DFT results

harmonic transition-state theory on r2SCAN+rVV10//rev-vdW-DF2 run on CCO(a) → C2(a) + O(a) on the W(110) facet (remark: the same calculation in rev-vdW-DF2 missed its lab check on barriers) finished: log10(k1/s⁻¹), forward step, T = 200 °C = 6.2, log10(k1/s⁻¹), forward step, T = 300 °C = 7.3, log10(k1/s⁻¹), forward step, T = 400 °C = 8.1, common logarithm of the rate constant of the back reaction in s⁻¹ per site, at 300 °C and unit coverages = -14.8
harmonic transition-state theory on rev-vdW-DF2 run on the reaction CNC(CH2)NC* → CH2CNC* + CN* on Ru(0001) precovered with 3.9 N per nm², 1.02 nm² cell (remark: this method missed its lab check on clean surfaces' barriers; the layer rearranges into a higher form than its reference, and a lower one may exist; the search may have missed a lower arrangement of the layer) finished: log10(k1/s⁻¹), forward step, T = 200 °C = 2.6, log10(k1/s⁻¹), forward step, T = 300 °C = 4.5, log10(k1/s⁻¹), forward step, T = 400 °C = 5.9, common logarithm of the rate constant of the back reaction in s⁻¹ per site, at 300 °C and unit coverages = 4.9